Compound, Space group, Theory, Energy of formation [eV/atom]
CrO6U, "I-4, no. 82", r²SCAN+U, -2.37